Simulation summary

- ScFe2BiO6 (space group R3): PBEsol mass per unit volume 7.012 g cm⁻³, avg. NN distance rNN 1.983 Å, length of lattice vector a 5.276 Å, lattice parameter c 13.60 Å, mean bond length between the Fe site and its 6 nearest neighbours 1.975 Å
- HfSnO4 (space group P-421m): PBEsol mass per unit volume 8.120 g cm⁻³, avg. NN distance rNN 2.066 Å, length of lattice vector a 4.793 Å, lattice parameter c 6.430 Å, mean bond length between the Sn site and its 6 nearest neighbours 2.078 Å
- HfRhSiP (space group P4/nmm): PBEsol mass per unit volume 9.289 g cm⁻³, avg. NN distance rNN 2.539 Å, length of lattice vector a 3.697 Å, lattice parameter c 8.907 Å, mean bond length between the Rh site and its 8 nearest neighbours 2.506 Å
- PtPdGe (space group P-62m): PBE mass per unit volume 13.18 g cm⁻³, avg. NN distance rNN 2.538 Å, length of lattice vector a 6.680 Å, lattice parameter c 3.660 Å, mean bond length between the Pt site and its 4 nearest neighbours 2.517 Å
- V6CoNi (space group Pm-3), [001] axis strained uniaxially by +1%: PBEsol mass per unit volume 7.182 g cm⁻³, avg. NN distance rNN 2.362 Å, smallest first-neighbour distance of nickel 2.569 Å, d_max from Ni to its first coordination shell 2.592 Å, mean strain normal to the load axis -0.229 %
- wurtzite CdTe: PBEsol mass per unit volume 5.821 g cm⁻³, avg. NN distance rNN 2.811 Å, length of lattice vector a 4.585 Å, lattice parameter c 7.522 Å, mean bond length between the Cd site and its 4 nearest neighbours 2.812 Å [measured: density = 5.9 g/cm³ (wurtzite, 300 K), a = 4.6, c = 7.5 Å (wurtzite)]
- orthorhombic perovskite LaCrO3, AFM stacking of FM (001) layers: PBE mass per unit volume 6.643 g cm⁻³, avg. NN distance rNN 2.073 Å [measured: LaCrO3 (Pnma): density = 6770 kg/m³, or 6.77 g/cm³ (298 K, from lattice constants)]
- BaRuN2 (space group R3m): rev-vdW-DF2 mass per unit volume 6.486 g cm⁻³, avg. NN distance rNN 2.041 Å, length of lattice vector a 3.444 Å, lattice parameter c 19.92 Å, mean bond length between the Ba site and its 3 nearest neighbours 2.478 Å